Simulation summary

Task: estimate the DFT-HSE06 result for an O vacancy with added NH near the interface of orthorhombic HfO2(100) on amorphous SiO2 (0.7 Å into the orthorhombic HfO2 from interface 1) (remark: one site in one model; the passivant doesn't stay bonded at the defect; its depth differs with its charge; this method missed its lab check).
Answer: isotropic N-14 hyperfine coupling of the atom with the most spin (charge state +5) 10.4 MHz

Q: What does DFT-HSE06 give for N on O's site with added H near the interface of amorphous SiO2 on amorphous InGaZnO4 (1.3 Å into the amorphous SiO2 from interface 1) (remark: one site in one model; the passivant doesn't stay bonded at the defect; this method missed its lab check)?
A: The isotropic N-14 hyperfine coupling of the atom with the most spin (charge state +1) is 31.2 MHz.

Q: What does DFT-HSE06 give for interstitial N near the interface of amorphous HfO2 on amorphous InGaZn4O7 (0.6 Å into the amorphous HfO2 from interface 2, bonded to 3 O at charge +5, bonded to 1 Hf + 1 In + 1 O + 1 Zn at charge -1) (remark: one site in one model; its depth differs with its charge; this method missed its lab check)?
A: The isotropic N-14 hyperfine coupling of the atom with the most spin (charge state +2) is 39.9 MHz.

Task: estimate the DFT-HSE06 result for N replacing O, plus added H, near the interface of an amorphous HfO2 layer on amorphous In2O3 (depth in a-In2O3 = 5.5 Å, relative to interface 1) (remark: one site in one model; the passivant doesn't stay bonded at the defect; this method missed its lab check).
Answer: isotropic N-14 hyperfine coupling of the atom with the most spin (charge state +5) 48.5 MHz